First-principles data

Q: What does rMS-RPBEl give for a sheet of CaMgSbI (R-3m) (2 layers)?
A: The ionization potential (IP) is 5.15 eV.

Q: What does hybrid DFT (HSE06) give for the (110) RuWO<sub>5</sub> surface (Amm2) (4.0 Å thick) (remark: doubtful: the run may have ended in a false, metastable or unconverged electronic or spin state)?
A: The ionization potential (IP) is 7.58 eV.

Q: What does rSCAN give for the (10-10) PbCdSe<sub>2</sub> surface (P6<sub>3</sub>mc) (7.3 Å thick)?
A: The ionization potential (IP) is 5.57 eV.

Task: estimate the DFT (r2SCAN) result for the (100) AgGaTe<sub>2</sub> surface (P2<sub>1</sub>/c) (7.6 Å thick).
Answer: ionization potential (IP) 5.26 eV

Q: What does WC give for a S-on-Se substitution (S<sub>Se</sub>) in a sheet of GaSe (1/18 substitution)?
A: The ionization potential (IP) is 5.61 eV.

Q: What does DFT (LDA) give for the (010) surface of CuSnBiTe3 (P21/m) (4.2 Å film)?
A: The ionization potential (IP) is 5.02 eV.

Task: estimate the DFT-PBEsol result for the (11-20) CdS surface (R3m) (8.2 Å thick).
Answer: ionization potential (IP) 6.06 eV
Experiment gives CdS (phase not stated) an ionisation energy of 7.26 eV (photothreshold).

Q: What does mBEEF give for an ultrathin sheet of HfZrS<sub>2</sub>Te<sub>2</sub>?
A: The ionization potential (IP) is 5.37 eV.

Q: What does HSE12 give for the (010) YWN<sub>3</sub> surface (Ama2) (21.7 Å thick)?
A: The ionization potential (IP) is 5.70 eV.

Q: What does hybrid DFT (HSE06) give for the (10-10) CsIBr<sub>2</sub> surface (R-3m) (7.4 Å thick)?
A: The ionization potential (IP) is 6.64 eV.

Task: estimate the DFT-PBEsol result for the (110) Pb<sub>3</sub>SnSe<sub>4</sub> surface (P4/mmm) (6.1 Å thick).
Answer: ionization potential (IP) 4.29 eV

Task: estimate the HSE06+D3(BJ) result for an ultrathin sheet of ZrTi<sub>2</sub>Se<sub>6</sub> (C2/m) (2-layer-thick film).
Answer: ionization potential (IP) 5.60 eV

Task: estimate the SG4 result for the (11-20) Pb<sub>2</sub>SnS<sub>2</sub>Te surface (P-3m1) (8.5 Å thick).
Answer: ionization potential (IP) 4.28 eV

Q: What does DFT-PBEsol give for the (110) Ag<sub>2</sub>PbBr<sub>4</sub> surface (C2/m) (8.5 Å thick)?
A: The ionization potential (IP) is 6.10 eV.

Task: estimate the HISS result for the (001) CaTiF<sub>6</sub> surface (Fm-3m) (8.2 Å thick).
Answer: ionization potential (IP) 12.10 eV

Q: What does r²SCAN+D3(BJ)-ATM give for the (010) ZrTiTe<sub>3</sub> surface (P2<sub>1</sub>/m) (7.6 Å thick)?
A: The ionization potential (IP) is 4.70 eV.